elemental silicon, (S_Si + S_Si) complex, charge +1, spin 1/2, about D3d symmetry, nucleus: Si with 4 Si at 2.35 to 2.37 Å, 2.36 Å from the atom with the most spin, mean of 12 alike / DFT-HSE06 (remark: probably depends on the cell's size; sensitive to the k-mesh) / atomic spin population (Voronoi partitioning): 0.010 electrons / site-projected net spin of p character (PAW sphere): -0.001 electrons / atomic d spin population ρ_d (PAW sphere): 0.001 electrons
LaNiO3(001)/Pca2_1-HfO2(001)/LaNiO3(001) heterostructure in short circuit with LaO electrode termination at both interfaces, 8 cation planes thick, cubic perovskite LaNiO3 strained to fit the film, abrupt single-domain model, polarization counted from cubic fluorite / PBEsol on r2SCAN+rVV10 geometries (remark: not checked against measurements; the electrode is strained by up to 6.6%; an electrode reconstructed) / through-thickness electric field in the film (positive along P, negative against it): -1.8 MV/cm
Hf0.5Zr0.5O2:(Zn,W) in the polar Pca2₁ phase, on 3.12% and 3.12% of cation sites respectively, stress-free, one quasi-random Hf15Zr15ZnWO64 cell, uniform polarization reversal with oxygen crossing the cation planes, through Pbcm / r2SCAN+rVV10 (remark: not checked against measurements) / barrier height for polarization switching: 144.2 meV per formula unit / energy difference between the reversed and initial states at fixed dopant positions: 0.1 meV per formula unit / P_sp (half the switching charge along c): 68.5 μC/cm²
Ge(111), with one H on each top Ge atom, etch step (*Ge)GeF3 + F(g) → *Ge• + GeF4(g) (F• breaking the last Ge-Ge back bond; once the site has reacted with 2 HF), 1.25 nm² cell / r2SCAN+rVV10 (remark: this method missed its lab check on barriers; its electronic state is in doubt; no saddle was found; semilocal DFT tends to lower or remove radicals' barriers) / overall energy barrier, desorption included (largest energy rise from any state to any later state): 0.31 eV
I elimination from adsorbed cyclo[CH(SiI)CHCHCHCH] to cyclo[CH(Si)CHCHCHCH]* and I* on the tetragonal MoSi2(110) surface terminated by both Mo and Si / rev-vdW-DF2 (remark: not checked against measurements) / energy of reaction with all species adsorbed separately: 0.30 eV
polar orthorhombic (Pca21) Hf0.5Zr0.5O2 with Ti on 12.5% of the cation sites, clamped to the polar phase's (001) plane at -2% biaxial strain, in its own lowest orientation, one quasi-random Hf14Zr14Ti4O64 cell / DFT (LDA) (remark: not checked against measurements) / energy relative to the polar orthorhombic Pca2_1 film: -21.7 meV per formula unit
transition state of the gas-phase abstraction Mo(PhEt)2 + CH3 → Mo(cyclo[C(CHCH3)CHCHCHCHCH])(PhEt) + CH4, doublet path; PhEt: ethylbenzene / ωB97X-D3(BJ) / distance between the C and H atoms of the bond being broken: 1.30 Å / Mayer bond index of the breaking C···H bond: 0.53 / bond-forming C···H distance: 1.40 Å / C–H Mayer bond order (forming bond): 0.52
amorphous MgAl2O4 network, one Ne atom, at one cell's lowest site, centred 2.46 Å from the nearest atom of the undisturbed glass, closest contact Ne to O 2.58 Å / PBE0-D3(BJ) on r2SCAN+rVV10 geometries (remark: not checked against measurements; a learned potential made the glass) / incorporation energy relative to the isolated gas species (negative if bound): 0.43 eV
MoO2Cl2* → MoOCl2* + O* on Mo(321) already carrying 5.4 × 10¹⁴ Si adatoms/cm², 1.11 nm² cell / rev-vdW-DF2 / r(Mo···O) of the scissile bond in the transition structure: 2.51 Å / imaginary frequency of the transition state (magnitude, rigid slab): 93 cm-1 / net Bader charge of the adsorbate at the transition state: -2.29 e / ΔE_ZPE‡ for the forward reaction: -0.02 eV
boron nitride (space group F-43m), Mn_B, charge +2, spin 1, about Td symmetry, nucleus: B with 4 N at 1.55 to 1.56 Å, 5.13 Å from the atom with the most spin, mean of 12 alike / DFT-HSE06 (remark: in a test radical the isotropic part was over 25% off the all-electron value) / smallest-magnitude ¹¹B A-tensor principal component: 0.02 MHz / principal ¹¹B hyperfine coupling constant with the second-largest absolute value: 0.23 MHz / largest-magnitude principal value of the ¹¹B hyperfine tensor: 0.54 MHz / core contribution to A_iso(¹¹B): 0.02 MHz
gallium monophosphide, (Te_P + Si_Ga) complex, charge +1, spin 1/2, about C3v symmetry, nucleus: Si with 3 P at 2.24 Å and 1 Te at 2.87 Å, part of the defect and with the most spin / DD-PBE0 on HSE06 geometries (remark: this charge is never the stable one) / atomic spin population (Voronoi partitioning): 0.385 electrons
indium gallium oxide (amorphous, 1 In per 1 Ga), O atom (neighbours Ga at 1.82 Å (which has 4 O), Ga at 2.08 Å (4 O), In at 2.15 Å (6 O), In at 2.27 Å (6 O); 2.36 Å from the defect) at an O vacancy (charge 0; the missing O was bonded to 1 In and 2 Ga; nearest metals In at 1.5 Å, Ga at 1.8 Å, Ga at 2.5 Å, Ga at 3.0 Å and Ga at 3.6 Å), 1 eV broadening, energy scale calibrated to ZnO's measured peak / r2SCAN with a full core hole (remark: such values missed their lab check; a learned potential made the glass) / O K-edge XANES onset energy at σ = 0.25 Mb: 532.02 eV / centre of gravity of the oxygen K-edge X-ray absorption spectrum over 528–548 eV: 538.74 eV / O K-edge XAS peak position (1st of 3 peaks): 533.9 eV / E_peak (O K-edge XAS, 2nd of 3 peaks): 540.2 eV / oxygen K-edge NEXAFS peak position (3rd peak out of 3): 546.6 eV
amorphous Hf2Si2O5N2 network, reaction Si-O + NH3 → Si-NH2 + H-O of one molecule with one Si-O bond, at one 1.59 Å bond picked as typical, with the attacked Si bonded to 4 O, and the leaving O to 1 Si and 1 Hf at an angle of 129° to the bond / transition-state theory on r2SCAN+rVV10 (remark: not checked against measurements; a learned potential made the glass; other bonds change too; the search is unsure in glasses with a metal; the highest of 2 saddles; a higher saddle may lie on the way; no tunnelling or back reaction) / log10 per-bond rate (s⁻¹, equilibrated with 1 bar of gas, 400 °C): -18.7 / log10 per-bond rate (s⁻¹, equilibrated with 1 bar of gas, 900 °C): -8.8
a shorted capacitor of tetragonal (P4mm) PbZr0.5Ti0.5O3 (001) between TiN(001) electrodes, 16 cation planes thick, ending in (Zr,Ti)O2 below and PbO above, ordered alloy, rock-salt TiN strained to fit the film, abrupt single-domain model, polarized toward the top interface / spin-polarized r2SCAN+rVV10 on geometries relaxed without spin (remark: the same calculation in HSE06 missed its lab check; the electrode is strained by up to 5.5%; sensitive to spin) / n-type SBH (polarization away from the interface): 0.34 eV / electron SBH at the interface on the head side of the polarization vector: 0.22 eV / hole Schottky barrier height with polarization pointing away from the interface: 2.47 eV / Φ_p (P pointing toward the interface): 2.58 eV
antiparallel ZnCl2/HfS2 heterobilayer (CdI2-type ZnCl2 on top) in AbC AcB stacking, sites lettered from the bottom, anions in capitals, strained to a common lattice / r2SCAN+rVV10 (remark: not checked against measurements) / absolute Γ-point VBM position (referenced to the vacuum above): -6.566 eV / VBM weight on layer 1 from the bottom: 100 % / VBM weight on layer 2 from the bottom: 0.00 % / M-point conduction-band minimum (CBM) measured from the upper-surface vacuum level: -5.089 eV / CBM weight on layer 1 from the bottom: 100 % / CBM weight on layer 2 from the bottom: 0.00 %
gas-phase dissociation SnCl3(hfac)⁺ → SnCl2(hfac)⁺ + Cl, hfac: hexafluoroacetylacetonato / ωB97M-V//ωB97X-D3(BJ) (remark: not checked against measurements) / dissociation energy at 0 K: 1.02 eV
Al-for-Si substitution at a Si dangling bond whose Si is back-bonded to two C and one N, near the nitrided SiO2/4H-SiC(11-20) interface, 0.7 Å into the 4H-SiC from interface 2 / DFT-HSE06 (remark: one site in one model; this method missed its lab check) / Fermi contact coupling of 27Al at the atom carrying the most spin, charge state -1: 891.4 MHz
gallium mononitride, Hg_Ga, charge 0, spin 1/2, about Cs symmetry, nucleus: Ga with 4 N at 1.94 to 1.95 Å, 3.51 Å from the atom with the most spin / DFT-HSE06 / e²qQ/h for ⁶⁹Ga: 1.73 MHz / asymmetry parameter η: 0.78 / atomic spin population (Voronoi partitioning): -0.002 electrons / N_s↑ − N_s↓ in the atom's PAW sphere: -0.001 electrons / site-projected net spin of p character (PAW sphere): -0.001 electrons / atomic d spin population ρ_d (PAW sphere): 0.001 electrons
NiCl2(10-14) with an extra NiCl2 formula unit, reaction Ni* + Cl* + C2H6(g) → Ni(C2H5)* + HCl(g) at the added Ni atom (originally bonded to 4 Cl), 1.44 nm² cell / rev-vdW-DF2//r2SCAN+rVV10 (remark: not checked against measurements) / reaction energy ΔE for taking up the ligand: 0.43 eV
low-cristobalite SiO2(101) (single-silanol coverage: 4.9 nm⁻²), band of the O-H stretch of OH bonded to Hf (the highest in wavenumber of 3 such; one mode per cell) at the reacting site before the step Hf-O-H* + GaMe3 → Hf-O-GaMe2* + CH4 (earlier: HfCl4 binds at O-H and loses Cl as HCl, then H2O replaces the grafted group's Cl with OH, releasing HCl (three times)), 1.6 nm² cell / rev-vdW-DF2 / mean length of the bonds involved in the stretch: 0.964 Å
HF-induced Si–O bond scission in Si(CH3)F2–OSiH3 (low-k OSG cluster model) in water, 3 further explicit waters, etchant at 1 mol/L, associative path / LC-ωPBE-D3(BJ)/SMD//B3LYP-D4 (remark: this method missed its lab check; the change with temperature is unreliable) / log10 k (Eyring, per bond, k in s⁻¹, 80 °C, 1 M etchant): 3.3
amorphous indium gallium zinc oxide with an atomic ratio of In:Ga:Zn = 3:1:1, Ga atom (bonded to 4 O; 3.60 Å from the defect) at an O vacancy (charge 0; the missing O was bonded to 2 In and 1 Ga; nearest metals In at 1.6 Å, Ga at 1.7 Å, In at 2.2 Å, In at 3.1 Å and Zn at 3.5 Å) / DFT-r2SCAN (remark: not checked against measurements; a learned potential made the glass; with the core hole its sign may differ) / initial-state Ga 1s core-level shift (CLS) from the mean Ga binding energy in the defect-free film: 0.26 eV / defect-induced initial-state shift in the Ga 1s binding energy of the same atom: 0.08 eV
zinc-blende carborundum, (V_C + P_Si) complex, 3C polytype, charge 0, spin 1/2, about Cs symmetry, nucleus: Si with 4 C at 1.87 to 1.89 Å, 3.03 Å from the atom with the most spin / DD-PBE0 on HSE06 geometries / atomic spin population (Voronoi partitioning): 0.021 electrons
InP(110) slab, initially bare, with Br surface coverage of 10.9 atoms per square nanometre, reaction 1/2 Br2(g) → Br(surface), 1.47 nm² cell / HSE06//r2SCAN+rVV10 (remark: r2SCAN+rVV10 missed its lab check on metals; a rebuilt layer, which a real surface needn't reach) / cumulative average reaction energy up to this coverage, starting from zero: -1.19 eV / coverage-averaged reaction energy, 8.2 nm⁻² → this coverage: -0.97 eV
the reaction SiF2CH3* → SiFCH3* + F* on Co/Si-terminated CoSi2(110) / harmonic transition-state theory on rev-vdW-DF2 (remark: this method missed its lab check on barriers) / log10 of the forward rate coefficient in s⁻¹ at 200 °C: 8.4 / log10 of the forward rate coefficient in s⁻¹ at 300 °C: 9.2 / log10 of the forward rate coefficient in s⁻¹ at 400 °C: 9.8 / log10 of the reverse rate coefficient in s⁻¹ per surface site at 300 °C, for unit coverages of the reacting species: 11.2
gaseous In(O2CH), name: (formato)indium / G0W0@ωB97X-D3(BJ)//ωB97X-D3(BJ) / negative of the energy of occupied level 1 relative to vacuum, counted from the highest, degenerate levels grouped: 9.3 eV
ZrO2(-111) (monoclinic, hydroxylated, bridging OH at 4.5 nm⁻²), C atom (bonded to 2 H and 2 C; one of 2 alike) of intact adsorbed BuNH2, coverage 0.75 per nm² / r2SCAN+rVV10 (remark: a bond of the surface opens) / length of the C–H bond: 1.10 Å / minimum C–C bond length: 1.52 Å / longest C–C bond length: 1.53 Å / height relative to the topmost heavy atom of the surface before adsorption: 2.2 Å
indium monoarsenide, Zn_i, charge +2, no free-carrier scattering, 1e20 defects/cm³ / r2SCAN + T-matrix and Boltzmann transport (remark: this method missed its lab check on dopants that give free carriers; the defect's scattering is probably a little low; the host's gap nearly or wholly closes in this functional) / mean phonon relaxation rate due to defect scattering at 0.5 THz: 0.051 ns⁻¹ / mean phonon relaxation rate due to defect scattering at 1 THz: 4.5 ns⁻¹ / mean phonon relaxation rate due to defect scattering at 1.5 THz: 53 ns⁻¹ / mean phonon relaxation rate due to defect scattering at 2 THz: 36 ns⁻¹
amorphous WO3, reaction W-O + HBr → W-Br + H-O of one molecule with one W-O bond, at one 1.76 Å bond picked for a low product, with the attacked W bonded to 5 O, and the leaving O to 2 W at an angle of 126° to the bond, in the product / r2SCAN+rVV10 (remark: a learned potential made the glass; its cells are open ones, with large voids; the molecule splits at another bond first) / atoms-in-molecules (AIM) charge on the W undergoing attack: 2.90 e / AIM charge on the departing oxygen atom: -1.32 e / AIM charge on the bromine atom from the reactant molecule: -0.43 e / Bader charge on the transferred H atom: 0.64 e
zinc-blende GaAs (space group F-43m), Ta on Ga's site, charge +1, 1 unpaired electron / HSE06 (partly with r2SCAN force constants) + T-matrix (remark: not checked against measurements; the defect's scattering is probably a little low; a charged defect's resonance can depend on the cell's size; leaves out scattering by the defect's spin or reorientation; from a small supercell, whose images affect the defect strongly; rough, as its distortion may be an artifact of one k-point; the force constants are rough) / frequency of the lowest phonon-scattering resonance, sharp or broad, determined from scattering phase shifts: 1.8 THz
nitrogen incorporated in place of oxygen in an amorphous Ga-Zn-O network (Ga-to-Zn ratio of 5 to 1), mean over sites / DD-PBE0 (remark: a learned potential made the glass; not checked against measurements, and a related check on crystals missed; a single hole may be bound too weakly) / donor ionization energy (+/0): 2.20 eV / (0/−) level's depth below the conduction band minimum: 2.06 eV / (+/0) level relative to the valence band maximum: 2.54 eV / acceptor ionization energy (0/−): 2.68 eV
cubic aluminum monophosphide, Ba_Al / r2SCAN with HSE06 band edges (remark: this method missed its lab check on levels) / E_ZPL (hole capture, initial charge -1): 1.42 eV / lattice relaxation energy for hole capture by the -1 charge state: 0.29 eV / average vibrational quantum for hole capture by a center of charge -1: 36 meV / lower bound on the electron–phonon coupling strength (Huang–Rhys S) for hole capture at defect charge -1: 8.1 / classical hole capture barrier (q = -1): 1.11 eV / spectral width of the emission at T = 300 K (h⁺ capture, initial q = -1): 0.31 eV